Computed values

Compound  Space group  Case  Method  Result
Al4Ti8CN3  P-3m1, #164  O incorporated on the N sublattice (site 2 of 2), 16.7% O-doped  optB88-vdW  density of states within about 0.4 eV of the Fermi energy 0.467 states/eV per atom
Pd13Si2  P-1, #2  As incorporated on the Si sublattice, site fraction 1/4  GGA-PBEsol  density of states within about 0.4 eV of the Fermi energy 0.868 states/eV per atom
Sc4Rh2CoNi  C2/m  -  r²SCAN  density of states within about 0.4 eV of the Fermi energy 0.565 states/eV per atom
Ga2CuInO4  C2/m, #12  neutral Ga-on-Cu antisite, 32-atom supercell  LDA  density of states within about 0.4 eV of the Fermi energy 0.153 states/eV per atom
NbS  P3m1  Cu substituting for Nb, 1 in 18  GFN1-xTB (tight binding)  density of states within about 0.4 eV of the Fermi energy 1.449 states/eV per atom
Ni3Fe2Ca  P6/mmm, #191  neutral interstitial Ca, 36-atom supercell  r²SCAN  density of states within about 0.4 eV of the Fermi energy 0.511 states/eV per atom; DOS spin polarization near E_F -45.69 %; total magnetic moment per cell 43.84 Bohr magnetons; maximum spin magnetic moment on a single atom 3.039 Bohr magnetons
Ir2TaMg  P4/mmm, #123  neutral Ta-on-Ir antisite, 32-atom supercell  GGA-PBEsol  density of states within about 0.4 eV of the Fermi energy 0.598 states/eV per atom
Nb2RuCo3  P63/mmc  Pd substituting for Ru, 1 in 6  r²SCAN  density of states within about 0.4 eV of the Fermi energy 1.095 states/eV per atom; DOS spin polarization near E_F -9.41 %; total magnetic moment per cell 29.37 Bohr magnetons; maximum spin magnetic moment on a single atom 1.785 Bohr magnetons